SrCa2ZnN (space group Pmmm, No. 47), barium incorporated on the strontium sublattice, 1 in 6 by DFT-PBEsol => D(E) averaged from about 0.4 eV below to about 0.4 eV above EF 0.714 states/eV per atom
Hf2Nb2C3 (space group P-1, No. 2), neutral carbon vacancy (next to 3 Hf and 3 Nb), 35-atom cell by DFT-PBEsol => D(E) averaged from about 0.4 eV below to about 0.4 eV above EF 0.381 states/eV per atom
HfTe2 (space group P-3m1, No. 164), neutral interstitial fluorine, under -2.4% of biaxial strain in the (0001) plane, 27-atom cell by r²SCAN+rVV10 => D(E) averaged from about 0.4 eV below to about 0.4 eV above EF 0.237 states/eV per atom
W3Ti5Si8 (space group Pmm2, No. 25), neutral titanium vacancy (site 3 of 3), 32-atom cell by DFT-r2SCAN => D(E) averaged from about 0.4 eV below to about 0.4 eV above EF 0.511 states/eV per atom
MgScNi4 (space group F-43m), neutral Sc vacancy, 24-atom cell by DFT-r2SCAN => D(E) averaged from about 0.4 eV below to about 0.4 eV above EF 0.902 states/eV per atom
Li2CuAs (space group P-3m1, No. 164), neutral lithium vacancy (site 2 of 2), 32-atom cell by DFT-PBEsol => D(E) averaged from about 0.4 eV below to about 0.4 eV above EF 0.099 states/eV per atom
GeSi4C2 (space group Cm, No. 8), neutral native germanium interstitial, 42-atom cell by rMS-RPBEl => D(E) averaged from about 0.4 eV below to about 0.4 eV above EF 0.157 states/eV per atom
B2 TiRu, scandium incorporated on the ruthenium sublattice, 25% Sc by DFT (LDA) => D(E) averaged from about 0.4 eV below to about 0.4 eV above EF 0.967 states/eV per atom
Sc4Pd2AuIn (space group R-3m, No. 166) by DFT-HSE06 => D(E) averaged from about 0.4 eV below to about 0.4 eV above EF 0.523 states/eV per atom
Fe3Ge (space group Fm-3m), Ca substituting for Fe (next to 4 Fe and 4 Ge), 1 in 24 by DFT-PBEsol => D(E) averaged from about 0.4 eV below to about 0.4 eV above EF 0.901 states/eV per atom, spin polarization near the Fermi level -8.53 %, total magnetic moment per cell 40.51 μB, maximum local spin moment 2.519 μB
La2FeGaC (space group P4/mmm, No. 123) by rMS-RPBEl => D(E) averaged from about 0.4 eV below to about 0.4 eV above EF 0.677 states/eV per atom, spin polarization near the Fermi level -2.14 %, maximum local spin moment 1.379 μB
Zr2CuAs4 (space group P-4m2, No. 115), phosphorus incorporated on the arsenic sublattice (site 1 of 3), 1 in 16 by DFT-PBEsol => D(E) averaged from about 0.4 eV below to about 0.4 eV above EF 0.271 states/eV per atom